Within the study of adsorption in HSE06+D4 (starting from r²SCAN's structures), the (100) surface of Ag2ZnSnTe4 [I-4] is found to have an E_ads of CO (HSE06+D4) of -0.48 eV. ZrNiSi2 [Cmcm] was studied in DFT (PBEsol), where its modulus of elasticity in shear equals 76 GPa and its Young's modulus (Y) equals 199 GPa. TlGaTe2 [#140] was studied in r²SCAN+rVV10, where its E_form equals -0.4 eV/atom. Within r2SCAN meta-GGA, YZr2Pd9 [#123] is found to have a modulus of elasticity in shear of 81 GPa and a Young's modulus (Y) of 209 GPa.